Task: estimate the HSE06 hybrid DFT result for a (001)-oriented surface of hydrophilite (calcium dichloride) (8.2 Å film).
Answer: calculated smallest direct gap 6.375 eV
Experiment gives bulk CaCl2 (Pnnm) a band gap of 10.5 eV (single crystal, XPS and quantum yield).

Task: estimate the r2SCAN meta-GGA result for ordered CsYHgSe0.5S2.5 (Amm2, #38).
Answer: mean electron effective mass 0.34 m_e

Task: estimate the GGA-PBE result for a (11-20)-oriented surface of ZrMgN2 (R-3m, #166) (4.8 Å film).
Answer: surface energy 2.75 J/m2

Task: estimate the DFT-LDA result for AlN (Fm-3m).
Answer: shear modulus (Hill average) 242.8 GPa, Young's modulus (Hill average) 559.2 GPa, elastic constant C11 466.8 GPa, elastic constant C12 167.8 GPa, elastic constant C44 336.0 GPa and Poisson's ratio (Hill average) 0.152
In experiments on AlN (P63mc), the shear modulus is 128 GPa (isotropic average) and the Poisson's ratio is 0.26. In experiments on AlN (hexagonal, P63mc), the Young's modulus is 345 GPa.

Q: What does r2SCAN meta-GGA give for the (001) surface of TiSe (Pnma) (12.3 Å film) (remark: doubtful: it includes the strain energy of another functional's geometry)?
A: The surface energy is 1.32 J/m2.

Task: estimate the SevenNet-0 (machine-learned potential) result for Zn3Mg4O7 (R3m, #160).
Answer: elastic constant C44 58.33 GPa and Poisson's ratio (Hill average) 0.302

Q: What does GGA-PBE give for a (111)-oriented surface of NiSi2 (nickel disilicide) (Fm-3m, #225) (6.2 Å film)?
A: The work function is 4.50 eV.
Measurements on NiSi2 (Fm-3m) find a work function of 5.03 eV.

Q: What does SevenNet-l3i5 (machine-learned potential) give for MoW2Nb2 (C2/m, #12)?
A: The formation energy is -0.11 eV/atom.